DFT results

Within GGA-PBEsol, interstitial H at the Si-terminated NiSi₂(111)/N-terminated TiN(111) coincidence interface (one solute atom per 0.88 nm², matched at 7:12 surface cells, rotated by 10.9°, TiN strained by -2.8% and -2.8%) (remark: not checked against measurements; an idealized interface, with no sites tried inside the TiN) is found to have a lowest segregation energy relative to an interstitial site in bulk NiSi₂ (negative = favored) of -1.64 eV.